Simulation summary

Q: What does DFT-r2SCAN give for the gallium-yttrium pair (Ga_Zr–Y_Zr) in monoclinic ZrO2?
A: The lowest calculated energy vs. the NN pair (charge -2, separation 4.56 Å) is 0.16 eV.

Task: estimate the DFT-r2SCAN result for a neutral fluorine-site vacancy in AgCrF7 in Pnma (4c position, (x, y, z) = (0.11, 0.25, 0.64), fluorine-rich environment).
Answer: unrelaxed formation energy E_f 2.13 eV and net magnetic moment change Δμ 1 μ_B

Task: estimate the DFT-HSE06 result for LaCuMgS3 (101) in P21/m (top layer S, then Mg, from the bulk band edges).
Answer: CBM depth below vacuum 4.04 eV

Task: estimate the DD-RSH-CAM result for an arsenic-site vacancy in K3Al2As3 in P21/m (Wyckoff position 2e at (0.67, 0.25, 0.26)) (remark: further charges may be stable).
Answer: (-/2-) double acceptor level above the valence band 2.40 eV and (-/2-) double acceptor level below the conduction band 0.08 eV